crystal, symmetry, system, method, result
monoclinic CoFeGe₂(10-1), #4, -, r2SCAN meta-GGA, specific surface energy 1.1 J/m²
hexagonal Ca₂NiSi₃(10-11), #191, no spin, r2SCAN meta-GGA, specific surface energy 1.2 J/m²
SnB6, R-3m, -, r2SCAN meta-GGA, D_calc 3.62 g/cm3; formation energy ΔE_cp relative to the most competing phases 207 meV per atom; cohesive energy of the solid 5.57 eV per atom
tetragonal CaO₁₂Si₃V₂Y₂, #142, -, r2SCAN meta-GGA, D_calc 4.42 g/cm3; formation energy ΔE_cp relative to the most competing phases 6 meV per atom; cohesive energy of the solid 6.59 eV per atom
orthorhombic La₄Ni₃Pt, #25, -, r2SCAN meta-GGA, calculated bandgap energy 0.0 eV
KGdI4, P2/m, -, HSE06 hybrid DFT, maximum magnetic moment on an individual atom 7.02 μB; magnetisation μ_0M 0.00 T; energetic preference for ferromagnetism over the lowest-lying alternative ordering 0.0 meV per magnetic atom
monoclinic O₁₄Sn₉, #13, -, r2SCAN+rVV10, ΔH_f -1.7 eV per atom
LiGdHg7Zn7Se8S8, Cm, (010) surface, r2SCAN+rVV10, ionisation energy 6.0 eV